{"compound": "GeNCl", "space_group": "Pca21", "system": "(010) surface", "method": "r²SCAN+D4", "ionization potential (IP) [eV]": 7.76}